the reaction PH2* → PH* + H* on Al-terminated Ni2Al3(10-11) | optB88-vdW//rev-vdW-DF2 (remark: the same calculation in rev-vdW-DF2 missed its lab check) | activation energy (E_a) relative to the adsorbed reactant state 0.86 eV
reaction Ni(iPr-amd)2* → Ni(CH3CH(CH3)NC(CH3)NC(CH3)CH3)(iPr-amd)* + H* on Al/Ni-terminated NiAl(110) precovered with 0.6 iPr-amd per nm², 1.64 nm² cell, iPr-amd: N,N'-diisopropylacetamidinate | r2SCAN+rVV10//rev-vdW-DF2 (remark: the same calculation in rev-vdW-DF2 missed its lab check on clean surfaces' barriers; the layer rearranges into a higher form than its reference, and a lower one may exist) | activation energy (E_a) relative to the adsorbed reactant state 1.31 eV
the reaction Hf(HN(CH3)2)(N(CH3)2)2(NH2)(Cp)* → Hf(N(CH3)2)2(NH2)(Cp)* + HN(CH3)2* on Hf/N-terminated HfN(100) | RPBE//rev-vdW-DF2 (remark: only an estimate, as no saddle converged; the top lies below the separated reactants or products) | activation energy (E_a) relative to the adsorbed reactant state -0.11 eV
reaction NH* → H* + N* on Al/Co-terminated CoAl(110) precovered with 14.3 Al per nm², 0.91 nm² of surface per periodic cell | RPBE//rev-vdW-DF2 | activation energy (E_a) relative to the adsorbed reactant state 1.72 eV | transition-state destabilisation relative to the clean surface, both energies referenced to the gas (positive = less stable) -0.54 eV
SiBrCl3* → SiBrCl2* + Cl* on Si-terminated ZrSi2(021) (c < a < b) | r2SCAN+rVV10//rev-vdW-DF2 (remark: the same calculation in rev-vdW-DF2 missed its lab check; DFT didn't follow the whole path) | activation energy (E_a) relative to the adsorbed reactant state 0.29 eV | apparent activation energy relative to the gas-phase reactant -0.12 eV
SiH3CH3* → SiH2CH3* + H* on the Ni/Si-terminated NiSi(010) surface (lattice parameters b < a < c) | optB88-vdW//rev-vdW-DF2 (remark: the same calculation in rev-vdW-DF2 missed its lab check; the barrier may be too low, as DFT didn't follow the whole path) | activation energy (E_a) relative to the adsorbed reactant state 0.14 eV | apparent activation energy relative to the gas-phase reactant -0.65 eV
the reaction TaCp(NH)* → Ta(NH)* + (Cp)* on N-terminated ε-TaN(10-11) | r2SCAN+rVV10//rev-vdW-DF2 (remark: the same calculation in rev-vdW-DF2 missed its lab check; the saddle has no imaginary mode on a rigid slab; a much lower path may exist) | activation energy (E_a) relative to the adsorbed reactant state 2.80 eV
the reaction Ru(C6H6)(tmm)* → Ru(CH2C(CH)CH2)(C6H6)* + H* on Ru(0001) precovered with 7.5 CO per nm², 1.59 nm² cell, tmm: trimethylenemethane | rev-vdW-DF2 (remark: this method missed its lab check on clean surfaces' barriers) | activation energy (E_a) relative to the adsorbed reactant state 0.43 eV | transition-state destabilisation relative to the clean surface, both energies referenced to the gas (positive = less stable) -0.38 eV
BCl3* dissociation to BCl2* + Cl* at the (100) surface of rhodium | RPBE//rev-vdW-DF2 (remark: the top lies below the separated reactants or products) | activation energy (E_a) relative to the adsorbed reactant state -0.03 eV | apparent activation energy relative to the gas-phase reactant -0.30 eV
H2* → 2 H* on acac-precovered Ir(211) (2.2 acac/nm²), 1.82 nm² cell, acac: acetylacetonate | rev-vdW-DF2 (remark: this method missed its lab check on clean surfaces' barriers; it may split as it lands; the saddle is mainly another motion than the bond's breaking) | activation energy (E_a) relative to the adsorbed reactant state 0.20 eV
the reaction MoBr3* → MoBr2* + Br* on Si-terminated hexagonal MoSi2(10-11) | RPBE//rev-vdW-DF2 (remark: the surface itself rearranges) | activation energy (E_a) relative to the adsorbed reactant state 0.25 eV
reaction Co(EtCp)* → Co* + (EtCp)* on Co/Si-terminated CoSi2(110) | optB88-vdW//rev-vdW-DF2 (remark: the same calculation in rev-vdW-DF2 missed its lab check) | activation energy (E_a) relative to the adsorbed reactant state 0.48 eV
HCN(ad) → CN(ad) + H(ad) on Al/Ir-terminated IrAl(110) precovered with 15.6 × 10¹⁴ Al atoms/cm², 1.02 nm² of surface per periodic cell | optB88-vdW//rev-vdW-DF2 (remark: the same calculation in rev-vdW-DF2 missed its lab check on clean surfaces' barriers) | activation energy (E_a) relative to the adsorbed reactant state 1.89 eV | apparent activation energy relative to the gas-phase reactant 0.07 eV | transition-state destabilisation relative to the clean surface, both energies referenced to the gas (positive = less stable) 0.35 eV
reaction Cu(P(CH3)3)(Cp)* → Cu(Cp)* + P(CH3)3* on Al-terminated θ-CuAl2(001) precovered with 2.7 CH3CH(CH2)CH3 per nm², 1.83 nm² of surface per periodic cell | r2SCAN+rVV10//rev-vdW-DF2 (remark: the same calculation in rev-vdW-DF2 missed its lab check on clean surfaces' barriers; the surface itself rearranges; a bond is so stretched that an adsorbate may be little more than its pieces; the layer rearranges into a higher form than its reference, and a lower one may exist; the search may have missed a lower arrangement of the layer) | activation energy (E_a) relative to the adsorbed reactant state 0.44 eV
formation of MoBr* and NH3* from Mo(NH3)Br* on the Mo/N-terminated (001) facet of β-phase Mo2N | rev-vdW-DF2 (remark: this method missed its lab check) | activation energy (E_a) relative to the adsorbed reactant state 0.61 eV
Pt(CH3)(CO)2* → Pt(CH3)(CO)* + CO* on Pt(111) | optB88-vdW//rev-vdW-DF2 (remark: the same calculation in rev-vdW-DF2 missed its lab check; a ligand is bound by another atom than usual) | activation energy (E_a) relative to the adsorbed reactant state 0.08 eV